Formula, Space group, System, Functional, Remark, Result
(111)-oriented TiN with one NH on every N site of the next growth layer, -, "Ti atom (in Cl3Ti; bonded to 3 Cl, and to 3 N of the surface) of the adsorbed product of the step N-H* + TiCl4 → N-TiCl3* + HCl, areal coverage of 1.08 per square nanometer", PBEsol ΔSCF on r2SCAN+rVV10 geometries, "its lab check passed, but had no case like this; an idealized termination; the product may have lower forms; less sure for a transition metal in a compound", Ti 2p3/2 chemical shift referenced to the substrate's own Ti 2p3/2 line 0.94 eV
Ag, Fm-3m, Mo on Ag's site at the coherent twin boundary on (111), r2SCAN, not checked against measurements, "E_seg at the site nearest the fault plane, negative for binding 0.016 eV; segregation energy at the lowest-energy site near the fault (negative = bound) 0.005 eV"
O interstitial in amorphous In-Ga-O (In:Ga = 1:2), -, "at a site where it rests at charge 0 as a peroxide ion, with O bonded to Ga at 1.90 Å, Ga at 1.97 Å, and O bonded to In at 2.15 Å, In at 2.26 Å, Fermi level at the conduction band minimum, against ½O2", HISS, "a learned potential made the glass; not checked against measurements, and a related check on crystals missed; one site in one model", formation energy in charge state 0 0.99 eV; formation energy in charge state -2 -2.20 eV
SiHMe3 adsorbed on bare Pt(111), -, "coverage 0.94 per nm², reacted: split into SiC3H9 (on Pt) and H (on Pt), 1 Si-H bond opened", r2SCAN+rVV10, this method missed its lab check; other products may be lower, reactive adsorption energy relative to the gas-phase molecule (negative = exothermic) -2.29 eV